First-principles data

With RPBE//r²SCAN+rVV10, we obtain for the etch step *PH2 + *PH → *P + PH3(g) (PH3 forming from PH2 and a neighbouring PH; once the site has reacted with 3 HF) on pristine InP(110) surface (1.47 nm² surface cell) (remark: not checked against measurements; a better way to the gas may need less; a higher saddle may lie on the way; the initial surface may have a lower form; the reference surface relaxed to a lower form; the saddle covers only a later part of the step) an overall activation energy with desorption included, taken as the largest climb from any state to a later one of 0.86 eV.

Calculations on outward diffusion of F at the stepped Rh(211) surface (1.4 F atoms/nm², from its most stable site up to 2.15 Å deep to that on the surface) with BEEF-vdW on rescaled rev-vdW-DF2 geometries (remark: not checked against measurements; a host atom moved far off its site; the saddle leads to a state with a displaced host atom) yield an overall electronic energy barrier (w/o ZPVE) of 0.00 eV.

Calculations on inward diffusion of B at the W(110) surface (1.8 B atoms/nm², from its most stable site up to 2.15 Å deep to that 2.15 to 4.3 Å deep) with BEEF-vdW on rescaled rev-vdW-DF2 geometries (remark: not checked against measurements) yield an overall electronic energy barrier (w/o ZPVE) of 2.61 eV.

Calculations on the etch step *AuF + *F → AuF2(g) (the Au is an adatom, and takes F from the terrace) on Au(111) whose terrace holds 0.9 F atoms per nm² (1.16 nm² surface cell) with r²SCAN+rVV10 (remark: not checked against measurements; the open-shell product is less sure) yield an overall activation energy with desorption included, taken as the largest climb from any state to a later one of 2.94 eV.

With RPBE//r²SCAN+rVV10, we obtain for the ligand transfer F* + SiCl(CH3)3 → Cl* + SiF(CH3)3, which hands Cl to a top In atom (originally bonded to 6 F) on InF3(01-12) (1.17 nm² cell) (remark: r2SCAN+rVV10 missed its lab check on barriers; a more strongly bound state lies off this path) an overall activation energy with desorption included, taken as the largest climb from any state to a later one of 0.75 eV.

Calculations on the etch step (*C)3Si• + XeF2(g) → (*C)3SiF + XeF(g) (the dangling bond taking F from XeF2) on H-terminated 4H-SiC(0001) (one H per surface Si atom) (0.98 nm² surface cell) with HSE06-D3(BJ)//r²SCAN+rVV10 with a ωB97M-V cluster correction (remark: r2SCAN+rVV10 missed its lab check on barriers; no saddle was found; on the hexagonally stacked one of this polytype's two terraces; semilocal DFT tends to lower or remove radicals' barriers) yield an effective barrier (largest energy rise from an earlier to a later state along the pathway, including desorption) of 0.18 eV.

With rev-vdW-DF2//r²SCAN+rVV10, we obtain for the reaction C2H5* + H* → C2H6(g) (recombinative desorption) at two neighbouring top atoms (N-C2H5 and N-H) on otherwise H-covered InN(000-1) (H on three top atoms in four, 1.30 nm² cell) (remark: r2SCAN+rVV10 missed its lab check on barriers; a spin crossing wasn't calculated) an overall reaction barrier, maximum energy rise from any state to a subsequent state, including product desorption of 3.85 eV.

Calculations on the ligand transfer F* + TiCl4 → Cl* + TiFCl3, which hands Cl to a top Y atom (originally bonded to 3 O and 3 F) on bixbyite-structure Y2O3(111) fluorinated to 3.1 F per nm² (1.94 nm² surface cell) with HSE06-D3(BJ)//r²SCAN+rVV10 (remark: r2SCAN+rVV10 missed its lab check on barriers; the ligand ends on another atom; the products lie above the transition state; the reagent may bind far more strongly at the surface's O; the saddle covers only part of the step) yield an overall activation energy with desorption included, taken as the largest climb from any state to a later one of 2.17 eV.

With rev-vdW-DF2, we obtain for inward hopping of F at the Sc termination of ScSi(010) (b > a > c, F at 1.7 atoms per nm², from the best surface site into the best site within the top 2.15 Å) (remark: not checked against measurements; the saddle leads to a state with a displaced host atom) an overall electronic energy barrier (w/o ZPVE) of 3.57 eV, a zero-point energy (ZPE) contribution to the activation barrier of 0 eV and a pre-exp. factor (300 °C) of 2.3e+12 s⁻¹.

With RPBE//r²SCAN+rVV10, we obtain for the etch step *TiCl2 + *Cl → TiCl3(g) (the Ti is an adatom, and takes Cl from the terrace) on Ti(0001) whose terrace holds 3.4 Cl atoms per nm² (1.19 nm² surface cell) (remark: not checked against measurements; its electronic state is in doubt; r2SCAN+rVV10's magnetism here may be an artefact; the open-shell product is less sure) an overall activation energy with desorption included, taken as the largest climb from any state to a later one of 3.42 eV.

Calculations on subsurface F migration toward the (111) surface of Mo (most weakly bound atom of a 9.7 atoms/nm² F adlayer (5 per cell), the rest remaining adsorbed, from its most stable site at a depth of 2.15–4.3 Å to its most stable subsurface site within 2.15 Å of the surface) with rev-vdW-DF2 (remark: not checked against measurements; metastable, as a structure with another adatom moved lies lower) yield an overall electronic energy barrier (w/o ZPVE) of 0.25 eV, a zero-point energy (ZPE) contribution to the activation barrier of -0.03 eV and a pre-exp. factor (300 °C) of 8.3e+12 s⁻¹.

With HSE06-D3(BJ)//r²SCAN+rVV10, we obtain for the ligand transfer F* + CCl4 → Cl* + CFCl3, which hands Cl to a top Zr atom (originally bonded to 5 F and 3 O) on fluorinated (-111) surface of monoclinic ZrO2 with 18.0 F atoms per nm² (1.33 nm² surface cell) (remark: r2SCAN+rVV10 missed its lab check on barriers; other bonds change too; the product has a lower form; the saddle may be that of another motion; the starting site has a lower form; the surface is metastable, as it has a lower form) an overall activation energy with desorption included, taken as the largest climb from any state to a later one of 1.38 eV.

Calculations on the etch step (*O)3Si(OH) + HF(g) + NH3(g) → (*O)2SiF(OH) + *OH + NH3(g) (HF breaking the Si-O back bond, with NH3 as the proton's relay) on amorphous SiO2 surface with 1.4 free OH/nm² (Si site with initial Si-O bond lengths of 1.62, 1.63, 1.65 and 1.66 Å, cleavage of the 1.66 Å bond, 1.45 nm² surface cell) with RPBE//r²SCAN+rVV10 (remark: r2SCAN+rVV10 missed its lab check on barriers; a higher saddle may lie on the way; one patch of a glass that a learned potential made; one site of one small amorphous model; other bonds change too; the saddle covers only a later part of the step; the saddle may be that of another motion; the surface is metastable, as it has a lower form) yield an effective barrier (largest energy rise from an earlier to a later state along the pathway, including desorption) of 0.48 eV.

With RPBE//r²SCAN+rVV10, we obtain for the reaction O-H* + SnMe(NMe2)3 → O-SnMe(NMe2)2* + HNMe2 (first ligand exchange) on (0001) surface of α-Al2O3, hydroxylated with 15.3 bridging OH per nm² (1.37 nm² supercell) (remark: r2SCAN+rVV10 missed its lab check on barriers; includes a rearrangement after desorption) an effective barrier with desorption included (largest climb from any state to a later one along the reaction path) of 1.58 eV.

With HSE06-D3(BJ)//r²SCAN+rVV10, we obtain for the etch step *ZnF + *O + HF(g) + H2O(g) → *ZnF-F + *O-H + H2O(g), where F is shared with Zn and Zn (HF splitting its H-F bond over ZnF and O, with H2O as the proton's relay) on wurtzite-phase ZnO(10-10) after fluorination, at 11.9 F per nm² (Zn site with starting neighbours O 1.88 Å, O 1.93 Å, O 1.99 Å, F 2.05 Å, cell area 1.34 nm²) (remark: not checked against measurements; no saddle was found; the barrier from the intact adsorbed state is unknown; the surface is metastable, as it has a lower form) an effective barrier (largest energy rise from an earlier to a later state along the pathway, including desorption) of 0.92 eV.

With RPBE on rescaled rev-vdW-DF2 geometries, we obtain for outward migration of atomic hydrogen at the aluminum-terminated (100) surface of NiAl (most weakly bound atom of a 10.6 atoms/nm² H adlayer (7 per cell), the rest remaining adsorbed, from its most stable site at a depth of 2.15–4.3 Å to its most stable subsurface site within 2.15 Å of the surface) (remark: not checked against measurements) an overall electronic energy barrier (w/o ZPVE) of 0.51 eV.

Calculations on outward migration of atomic fluorine at the silicon-terminated (021) surface of ZrSi2 (axes c < a < b, 9.8×10¹⁴ F atoms/cm² adlayer (6 per cell), weakest-bound atom, others on the surface, most stable site 2.58–5.16 Å deep → most stable site ≤ 2.58 Å deep) with r²SCAN+rVV10 on rescaled rev-vdW-DF2 geometries (remark: not checked against measurements; a lower minimum on the inner side makes the barrier from there higher; the saddle leads to a state with another adatom moved) yield an overall electronic energy barrier (w/o ZPVE) of 0.73 eV.

Calculations on chlorine ingress at the Co/Si-terminated (100) face of CoSi (1.3 Cl nm⁻², incorporation from the most stable surface site into the most stable subsurface site (2.15–4.3 Å deep)) with rev-vdW-DF2 (remark: not checked against measurements; a lower route may have been missed; the saddle leads to a state with a displaced host atom) yield an overall electronic energy barrier (w/o ZPVE) of 9.52 eV, a zero-point energy (ZPE) contribution to the activation barrier of 0.02 eV and a pre-exp. factor (300 °C) of 7.4e+11 s⁻¹.

Calculations on the reaction O-H* + O-SiH2(NEt2)* → (O)2SiH2* + HNEt2 (later ligand exchange; following O-H* + SiH2(NEt2)2 → O-SiH2(NEt2)* + HNEt2; the grafted Si is bonded to one O of the surface) on a-InGaZnO4 surface, OH coverage 6.9 nm⁻² (1.16 nm² surface cell) with ωB97M-V//r²SCAN+rVV10 (remark: r2SCAN+rVV10 missed its lab check on barriers; may be largely strain; one patch of a glass that a learned potential made; the path ends above the lowest product, and the step's own rise may be far lower) yield an overall reaction barrier, maximum energy rise from any state to a subsequent state, including product desorption of 1.65 eV.

Calculations on the etch step *RuCl2 + *Cl → RuCl3(g) (the Ru is an adatom, and takes Cl from the terrace) on Ru(10-10) whose terrace holds 1.1 Cl atoms per nm² (0.92 nm² surface cell) with RPBE//r²SCAN+rVV10 (remark: not checked against measurements; its electronic state is in doubt; r2SCAN+rVV10's magnetism here may be an artefact; the open-shell product is less sure) yield an overall activation energy with desorption included, taken as the largest climb from any state to a later one of 5.39 eV.

Calculations on N diffusion toward the bulk at the Pt(111) surface (θ_N = 10.6 nm⁻² (5 atoms/cell), least-bound atom, IS: lowest subsurface minimum at depth ≤ 2.15 Å, FS: lowest minimum at depth 2.15–4.3 Å, rest of the adlayer still adsorbed) with r²SCAN+rVV10 on rescaled rev-vdW-DF2 geometries (remark: not checked against measurements) yield an overall electronic energy barrier (w/o ZPVE) of 1.23 eV.

Calculations on fluorine ingress at the Al/Ir-terminated (110) face of IrAl (F coverage 5.9 nm⁻² (3 per cell), least strongly bound atom, lowest-energy adsorption site → lowest-energy subsurface site (depth ≤ 2.15 Å), others stay on the surface) with r²SCAN+rVV10 on rescaled rev-vdW-DF2 geometries (remark: not checked against measurements; a whole plane shifted sideways, so it may depend on the slab's size; the saddle leads to a state with another adatom moved) yield an overall electronic energy barrier (w/o ZPVE) of 5.28 eV.

Calculations on inward diffusion of H at the Ni-terminated δ-Ni2Si(100) surface (axis order b < a < c, weakest-bound atom of the adsorbed H layer, 9.6 nm⁻² or 5 per cell, with the others on the surface, most stable surface site to most stable site (depth ≤ 2.15 Å)) with r²SCAN+rVV10 on rescaled rev-vdW-DF2 geometries (remark: not checked against measurements; metastable, as a structure with two adatoms bonded lies lower) yield an overall electronic energy barrier (w/o ZPVE) of 1.33 eV.

With rev-vdW-DF2, we obtain for inward hopping of P at the Si termination of TaSi2(10-12) (1.0 × 10¹⁴ P atoms/cm², from the preferred adsorption site to the preferred site up to 2.15 Å below the surface) (remark: not checked against measurements) an overall electronic energy barrier (w/o ZPVE) of 4.28 eV.